According to r²SCAN, a Zn atom (with a share of the trapped electrons; neighbours O at 2.03, 2.03 and 2.04 Å; nearest metal Zn at 2.67 Å; 1.66 Å from the defect) at an O vacancy holding one H (charge -1; as H on metal; the missing O was bonded to 1 Ga and 2 Zn; nearest metals Zn at 1.6 Å, Zn at 1.7 Å, Zn at 2.1 Å, Zn at 2.2 Å and Zn at 3.3 Å) in amorphous In-Ga-Zn oxide (In:Ga:Zn = 1:1:4) (remark: such values missed their lab check; a learned potential made the glass; it may ionize in a larger cell; metals trap two of the electrons, and in HSE06 such forms are almost never as stable as charge +1; includes a lasting rearrangement of the glass) has a C_Q(⁶⁷Zn) of 18.9 MHz and a η (EFG) of 0.18.